Cu2HgGeS2Te2 [C2] | MACE-MPA-0 (machine-learned potential) | energy of formation: -0.2 eV per atom